Computed values

TaRu₅Si₄ (No. 123) by SevenNet-0 (machine-learned potential) → softest optical mode frequency at q = 0 (negative if unstable) 47.65 cm⁻¹
CsRbBi₂S₄ (No. 5) by PBEsol → softest optical mode frequency at q = 0 (negative if unstable) 33.61 cm⁻¹
TaNbSi₃As (No. 8), constrained to the TaNbAsP₃ lattice by r2SCAN → softest optical mode frequency at q = 0 (negative if unstable) 94.15 cm⁻¹
Ag₂TiCrS₄ (No. 10), constrained to the Na₂TiCrS₄ lattice by HSE06 → softest optical mode frequency at q = 0 (negative if unstable) -252.1 cm⁻¹
LaIn₂Al (No. 123) by PBEsol → softest optical mode frequency at q = 0 (negative if unstable) 76.44 cm⁻¹
Zr₂TaRu₆In₃ (No. 65) by PBEsol → softest optical mode frequency at q = 0 (negative if unstable) 107.4 cm⁻¹
Ga₃Al₂N₄P (No. 160), under biaxial strain of +1% in the (10-10) plane by r2SCAN → softest optical mode frequency at q = 0 (negative if unstable) 72.25 cm⁻¹
CaPtSiGe₂ (No. 107), under biaxial strain of +1.2% in the (110) plane by PBEsol → softest optical mode frequency at q = 0 (negative if unstable) 99.56 cm⁻¹
KMgRhCl₆ (No. 149) by PBEsol → softest optical mode frequency at q = 0 (negative if unstable) 67.01 cm⁻¹, mean clamped-ion dielectric constant 3.238, long-wavelength refractive index n∞ averaged over polarisation directions 1.799, birefringence (ne − no) -0.215
AuSnBi (No. 216) by LDA → softest optical mode frequency at q = 0 (negative if unstable) 92.67 cm⁻¹
MgBiSbF₁₂ (No. 1), under biaxial strain of -1.5% in the (001) plane by r2SCAN+D3(BJ) → softest optical mode frequency at q = 0 (negative if unstable) 73.94 cm⁻¹
NaSnAs (No. 160) by PBEsol → softest optical mode frequency at q = 0 (negative if unstable) 92.59 cm⁻¹